Compound & Space group & Case & Theory & Remark & Result \\
\hline
cubic perovskite BaZrO$_{3}$ & - & gap: HSE06, wavelength: 589, thickness: 500 & r2SCAN with independent particles and HSE06's gap, where absorption reaches 1 per μm & by direct transitions alone, 0.31 eV above the indirect gap & optical absorption edge taken at α = 1 μm⁻¹ 5.00 eV \\
LiNiMnO$_{4}$ & #74 & - & r2SCAN+U & - & formation energy -1.71 eV per atom \\
VMo$_{4}$Si$_{3}$ & #140 & - & DFT (r2SCAN) & - & square root of the Fermi-surface average of v_F² 3.01 10⁵ m/s; a-axis plasma energy ħω_p 2.97 eV; plasma frequency ω$_{p}$ along b 2.97 eV; ħω_p,c 3.14 eV \\
Zr$_{2}$TiO$_{6}$ & #60 & - & DFT (r2SCAN) & - & optical permittivity ε$_{opt}$ 5.41; lowest zone-center optical phonon frequency 71 cm^-1; maximum zone-center phonon frequency with LO-TO splitting 847 cm^-1; average frequency ω$_{avg}$ of the polar lattice vibrations 128 cm^-1 \\
SrLaMgRuO6 & No. 7 & - & DFT (r2SCAN) & - & lowest zone-center optical phonon frequency 80 cm^-1 \\
TaAl & P4/mmm & - & G0W0@r2SCAN & - & hot-electron lifetime at 2 eV (G0W0) 8.8 fs; G0W0 electron inelastic scattering length at 2 eV 6.1 nm; G0W0 electron inelastic scattering length at 5 eV 1.7 nm; G0W0 hole lifetime at 2 eV 7.6 fs; inelastic scattering length of holes at 2 eV in the G0W0 approximation 3.8 nm \\
K3BrCl2 & Immm & (110) surface & r2SCAN+rVV10 & - & surface energy γ 0.29 J m-2 \\
distorted perovskite SrHfS$_{3}$ & - & - & r2SCAN, averaged at 300 K, over all directions & - & direction-averaged hole mass 0.68 m_e \\